{"compound": "CuHo2KSe4(130) surface", "space_group": "No. 63", "method": "r²SCAN", "remark": "4f levels left out", "ionization potential (IP) [eV]": 4.52}
{"compound": "Ag3In2P3O12", "space_group": "No. 15", "method": "r2SCAN+rVV10", "bulk modulus B [GPa]": 103}
{"compound": "Ni2PrP2", "space_group": "No. 139", "method": "r²SCAN", "ΔE_f [eV/atom]": -1.04}
{"compound": "V", "space_group": "Im-3m", "method": "r²SCAN", "ΔE_f [eV/atom]": 0.00}